Within an optimally tuned hybrid (PBE-based, with a spin-orbit correction), beta-NaFeO2-type lithium thioindate is found to have a theoretical energy difference ΔEg between the smallest direct and fundamental band gaps using the optimally tuned (OT) hybrid of 0.00 eV.
Within r2SCANh, a neutral O vacancy in Ag1 As1 Ca1 O4 (space group Cmcm) (O-rich) is found to have an energy of formation of 2.50 eV.